[r²SCAN+rVV10] Bi3AsSe2 (C2/c): electronic density of states N(E_F) with SO coupling = 0.47 per eV per atom
[r²SCAN] Ba2MnIr3O12 (R-3m): formation energy = -1.56 eV per atom
[r²SCAN+rVV10] La6Ge2Te3S (C2/m): average interband ε₂ between 800 and 2500 nm = 5.6
[r²SCAN shifted to the HSE06 gap] Bi6HfO8(PO4)2 (C2): long-wavelength refractive index = 2.12, ε_∞ = 4.51, refractive index at 589 nm = 2.18, optical birefringence (λ → ∞) = 0.076, birefringence Δn at 589 nm = 0.084, constringence = 28
[r²SCAN+rVV10] Cs2TlAs (Amm2): formation energy = -0.43 eV per atom
[r²SCAN+rVV10] NaLiGa2Cl8 (I-4m2): conduction-band effective mass = 0.53 m₀
[r²SCAN] La2ZnPdO6 (R-3): B_0 = 166 GPa
[r²SCAN] Rh2Ga (Pnma): elastic stiffness C44 = 103 GPa, elastic stiffness C55 = 69.6 GPa, elastic stiffness C66 = 88.7 GPa
[HSE06] W3MoTe4Se4 (P-6m2): calculated E_g = 0.64 eV
[r²SCAN] Sc4HfPt5 (P4/mmm): scandium 3d density of states at the Fermi energy per eV per scandium atom = 0.62, hafnium 5d density of states at the Fermi energy per eV per hafnium atom = 0.89, platinum 5d density of states at the Fermi energy per eV per platinum atom = 0.27
[r²SCAN+U shifted to the HSE06 gap] InAlCr2O6 (R3): refractive index perpendicular to the c axis at 589 nm = 2.10, refractive index n_c at 589 nm = 2.09
[r²SCAN] CaMgSnF6 (P312): elastic stiffness C11 = 107 GPa, elastic stiffness C12 = 71.2 GPa, elastic stiffness C13 = 52.3 GPa, elastic stiffness C33 = 61.2 GPa, elastic stiffness C44 = 29.5 GPa, elastic stiffness C15 = -8.1 GPa
[HSE06] C13H13CuN3O3 (P21): calculated E_g = 3.02 eV
[r²SCAN] BiScV2O8 (P-3m1): electron occupation of the 6s subshell per bismuth atom = 1.8, mean energy of the filled bismuth 6s states measured from the valence band edge = -8.30 eV, electron occupation of the 6p subshell per bismuth atom = 1.1, mean energy of the filled bismuth 6p states measured from the valence band edge = -3.96 eV, electron occupation of the 3d subshell per scandium atom = 1.1, mean energy of the filled scandium 3d states measured from the valence band edge = -3.20 eV
[r²SCAN] Ca2Pt7GaAs3 (I-4m2): N(E_F) = 0.33 per eV per atom
[r²SCAN] Y5InSn2 (I4/mcm): reflectance at a wavelength of 450 nm = 37 %, reflectance at a wavelength of 550 nm = 42 %, reflectance at a wavelength of 633 nm = 47 %, reflectance at a wavelength of 650 nm = 49 %